Simulation summary

According to HSE06, the (001) surface of LiScO2 in P41212 (6.6 Å film) has an electron affinity χ of 1.37 eV.
According to PET-MAD-S 1.6 (machine-learned potential), CuPt-ordered InP0.5As0.5 in No. 160 has a ΔEf of -0.37 eV per atom.
At the r2SCAN level, a thin (010)-oriented layer of Cl1 K1 O3 (around 11 angstroms thick, outermost oxygen swapped out for selenium) shows an electron affinity χ of 3.53 eV.
At the AM05 level, the (100) surface of TiVO4 in Cmmm (9.8 Å film) shows an electronic density of states near the Fermi level (within about 0.2 eV) of 0.362 states/eV per atom, a spin polarization near the Fermi level of 91.95 % and a largest local magnetic moment (spin contribution) of 0.989 μ_B.